α-cristobalite SiO2(101) with 4.9 single silanols per nm², band of the torsion of OH bonded to Si (one mode per cell) at the reacting site before the step Hf-O-H* + AlMe3 → Hf-O-AlMe2* + CH4 (earlier: HfCl4 binds at O-H and loses Cl as HCl, then H2O replaces the grafted group's Cl with OH, releasing HCl (three times)), 1.6 nm² cell | GGA-PBEsol (remark: not checked against measurements; rough, from few k-points) | IR band intensity per simulation cell (sum over both field directions parallel to the surface): 72 km/mol